formula, space group, system, functional, remark, result
CsMnSb, P4/nmm, -, r2SCAN+rVV10, -, mass density 5.17 g cm⁻³; energy above the lowest-energy combination of other phases -112 meV per atom; cohesive energy per atom 2.88 eV/atom
AgAl, P213, compare: mixture, RPBE against the same mixture, -, RPBE formation energy with respect to the mixture of competing phases 40 meV per atom
Ge2SiO6, P-31m, -, r2SCAN, without LO-TO splitting, top zone-centre optical mode 795 cm⁻¹
Cu3Te2Se, Pmmn, -, r2SCAN+rVV10, -, "photon-energy span of the optically clear window above the lowest-lying plasmon mode 0.00 eV; width of the photon-energy interval showing hyperbolic behaviour 0.68 eV; C* (CIE L*C*h) 7; CIE L* 66; a* 4; b* color value (+ yellow, − blue) 6"
BiTe2Br4, P-1, -, HSE06, -, calculated E_gap 1.42 eV
RbReO3, Pm-3m, -, r2SCAN, -, bulk resistivity at room temperature 7.4 μΩ cm
BaPd8P, Fm-3m, -, PBEsol, -, lowest zone-center optical phonon frequency -56 cm⁻¹; frequency of the highest optical mode at q = 0 neglecting LO–TO splitting 347 cm⁻¹
ThPdIn, P-62m, -, r2SCAN, -, electron velocity at the Fermi level 3.76 10⁵ m/s
Sc2MgGa2, P4/mbm, -, r2SCAN, -, total magnetic moment per atom 0.00 μB per atom
Ba2AcAu3Si3, P3m1, -, r2SCAN+rVV10, -, degree of current spin polarization (negative when minority-spin dominated) 0.0 %; rms electron velocity at the Fermi level 5.77 10⁵ m/s; smallest principal plasma frequency 0.51 eV; product of bulk resistivity and electron mean free path 23.4 10⁻¹⁶ Ω m²; product of bulk resistivity and mean free path along the most favourable axis 15.8 10⁻¹⁶ Ω m²; ρλ along the worst axis 650.5 10⁻¹⁶ Ω m²
Li3HgCd2Sb3, I-4m2, -, HSE06, -, calculated E_gap 0.43 eV
Hf6FeSb2, P-62m, -, r2SCAN, -, ΔH_f -0.44 eV/atom
Y2TiAl3, R-3m, -, r2SCAN, -, volume per atom 21.0 Å^3/atom
Rb2PdPt2Te4, Fmmm, -, HSE06, -, calculated E_gap 1.05 eV
NaCl-type PaC, -, -, r2SCAN, -, ΔH_f -0.57 eV/atom
Ba4Sb2O, I4mm, -, r2SCAN+rVV10, -, mass density 5.33 g cm⁻³; energy above the lowest-energy combination of other phases -66 meV per atom; cohesive energy per atom 4.29 eV/atom